With transition-state theory on optB88-vdW//r2SCAN+rVV10, we obtain for the reaction C7H5O2* → C7H5O* + O* at a full inhibitor layer of benzoic acid (bound by PhCOOH → C7H5O2* + ½ H2; 5.6 per nm²) on bare TiN(100) (1.78 nm² cell) (remark: r2SCAN+rVV10 missed its lab check on layers' densities and losses; the products may lie far above their lowest places; with estimated vibrations) a log10 of the reverse rate constant in s⁻¹ (250 °C) of 9.6.
With optB88-vdW//r2SCAN+rVV10, we obtain for the reaction [C2H5O]* + HfCl4 → Cl* + [C2H5O]HfCl3 at a full inhibitor layer of ethanol (bound by EtOH + OH* → C2H5O* + H2O; 3.4 per nm²), less one molecule per cell, on a-MoO₃ surface (4.1 OH nm⁻²) representing the native oxide of molybdenum (1.46 nm² cell) (remark: not checked against measurements; one patch of a glass that a learned potential made; other bonds change too) a reaction energy (from the separated reactants to the separated products) of 0.19 eV.
With transition-state theory on HSE06-D3(BJ)//r2SCAN+rVV10, we obtain for the reaction [C6H6N]* + MoO2Cl2 → Cl* + [C6H6N]MoO2Cl at a full inhibitor layer of aniline (bound by aniline + OH* → C6H6N* + H2O; 3.6 per nm²), less one molecule per cell, on wz-CoO(0001) with 5.7 bridging OH nm⁻², as a model of the native oxide on cobalt (1.40 nm² cell, gas at 10 Pa) (remark: not checked against measurements; other bonds change too; with estimated vibrations) a Arrhenius activation energy of desorption of the gaseous product (400 °C) of 1.41 eV and a log10 of the rate constant of desorption of the gaseous product in s⁻¹ (400 °C) of 8.2.
With transition-state theory on rev-vdW-DF2//r2SCAN+rVV10, we obtain for the reaction MoO2(acac)2 → C10H13MoO6* + H* (by C-H scission; MoO2(acac)2 = bis(acetylacetonato)dioxomolybdenum) at a full inhibitor layer of acetic acid (bound by AcOH → C2H3O2* + ½ H2; 7.4 per nm²), less one molecule per cell, on clean tungsten (110) surface (1.48 nm² cell, gas at 10 Pa) (remark: not checked against measurements; with estimated vibrations) a log10 of the rate constant of the reaction from the adsorbed state in s⁻¹ (250 °C) of -5.5.
Calculations on the reaction Ru(chd)(CO)3 → Ru(CO)3* + chd* (Ru(chd)(CO)3 = tricarbonyl(1,3-cyclohexadiene)ruthenium) on clean cobalt (0001) surface (0.84 nm² cell) with optB88-vdW//r2SCAN+rVV10 (remark: r2SCAN+rVV10 missed its lab check on barriers; from a constrained structure, not a true saddle) yield an activation barrier (from the adsorbed state) of 0.89 eV and a transition-state energy (relative to the separated reactants) of -1.53 eV.
With optB88-vdW//r2SCAN+rVV10, we obtain for the reaction SiPh(OMe)3 → SiPh(OMe)2* + OMe* (with one of the surface's OH pulled off it and onto the Si, so that the unit has no bond to the surface; SiPh(OMe)3 = trimethoxy(phenyl)silane) on amorphous Al2O3 with 7.2 OH per nm² (2.22 nm² cell) (remark: not checked against measurements; a product has no bond to the surface, and might desorb; one patch of a glass that a learned potential made; the slab has a lower form) a reaction energy (from the separated reactants to the adsorbed products) of -1.36 eV.
With HSE06-D3(BJ)//r2SCAN+rVV10, we obtain for tricarbonyl(trimethylenemethane)ruthenium adsorbed on a full inhibitor layer of octylphosphonic acid (bound by OctPO3H2 + OH* → PC8H18O3* + H2O; 4.1 per nm²) on amorphous SiO₂ with 4.1 OH/nm² (1.45 nm² cell) (remark: not checked against measurements; one patch of a glass that a learned potential made; the slab has a lower form) a molecular adsorption energy (negative if bound) of -0.55 eV.
Calculations on tetraisopropoxohafnium adsorbed on a full inhibitor layer of acetic acid (bound by AcOH + OH* → C2H3O2* + H2O; 6.7 per nm²) on amorphous HfO₂ with 6.7 OH/nm² (1.19 nm² cell) with optB88-vdW//r2SCAN+rVV10 (remark: not checked against measurements; crowded by its periodic images; one patch of a glass that a learned potential made) yield a molecular adsorption energy (negative if bound) of -1.44 eV.